Computed values

Within r2SCAN, Sr3Y2P4 (space group C2/m, #12) is found to have a density of 3.77 g/cm3, an E_hull (compound itself excluded from the hull) of 50 meV/atom, an E_coh of 4.50 eV atom⁻¹ and a total DOS at the Fermi energy of 0.04 per eV per atom.
Rh3Te8 (space group P21212, #18) was studied in r2SCAN, where its density equals 7.79 g/cm3, its E_hull (compound itself excluded from the hull) equals 17 meV/atom, its E_coh equals 3.51 eV atom⁻¹ and its total DOS at the Fermi energy equals 0.43 per eV per atom.
Ag2NbSbO6 (space group C2, #5) was studied in r2SCAN, where its density equals 5.51 g/cm3, its E_hull (compound itself excluded from the hull) equals 90 meV/atom and its E_coh equals 4.71 eV atom⁻¹.
Within r2SCAN, TlTe2 (space group R-3m, #166) is found to have a density of 7.04 g/cm3, an E_hull (compound itself excluded from the hull) of 76 meV/atom, an E_coh of 2.33 eV atom⁻¹ and a total DOS at the Fermi energy of 0.07 per eV per atom.
Within r2SCAN, TaNbSi2N6 (space group Cm) is found to have a density of 6.36 g/cm3, an E_hull (compound itself excluded from the hull) of 154 meV/atom and an E_coh of 6.32 eV atom⁻¹.
barium dimolybdate (space group Cmc21, #36) was studied in r2SCAN, where its density equals 5.05 g/cm3, its E_hull (compound itself excluded from the hull) equals 14 meV/atom and its E_coh equals 5.79 eV atom⁻¹.
MgZnBeS3 (space group Pmn21) was studied in r2SCAN+rVV10, where its density equals 3.13 g/cm3, its E_hull (compound itself excluded from the hull) equals 57 meV/atom and its E_coh equals 4.02 eV atom⁻¹.
Within r2SCAN, Mn2GaPo (space group I4/mmm, #139) is found to have a density of 7.32 g/cm3, an E_coh of 3.06 eV atom⁻¹ and a total DOS at the Fermi energy of 0.488 per eV per atom.